Task: estimate the rev-vdW-DF2 result for COOH* on TiSi<sub>2</sub>(131) (C54 phase, Si/Ti termination, cell with a < b < c).
Answer: d<sub>min</sub>(O–Ti), adsorbate O to surface Ti 1.96 angstrom, d<sub>min</sub>(C–Si), adsorbate C to surface Si 1.86 angstrom, d<sub>min</sub>(C–Ti), adsorbate C to surface Ti 2.37 angstrom, longest oxygen-carbon bond length in the adsorbate 1.40 angstrom and O–H bond length in the adsorbate 0.99 angstrom